Simulation summary

When gaseous TiBr2⁻ (quartet, anion of: titanium dibromide) is calculated with ωB97X-D3(BJ) (remark: a ground state's spin is unsure), the titanium–bromine distance (centre to ligand) is 2.531 Å and the bromine–titanium–bromine angle is 180 °. We ran ωB97X-D3(BJ) on gaseous TiBr2 (name: titanium dibromide) and found that its titanium–bromine distance (centre to ligand) is 2.393 Å and its bromine–titanium–bromine angle is 180 °. When gaseous TiBr3 (name: titanium tribromide) is calculated with ωB97X-D3(BJ), the titanium–bromine distance (centre to ligand) is 2.333 Å and the bromine–titanium–bromine angle is 120 °.